Simulation summary

HgMnS2 (No. 8) was studied in RPBE (remark: doubtful), where its hole mass (harmonic mean over directions) equals 1.300 m_e.
Au4InSi (No. 5) was studied in PBEsol, where its formation energy equals -0.07 eV per atom.